When Ta$_2$Rh$_5$Ge in P4/mmm, no. 123 is calculated with DFT-r2SCAN, the formation energy is -0.6 eV per atom.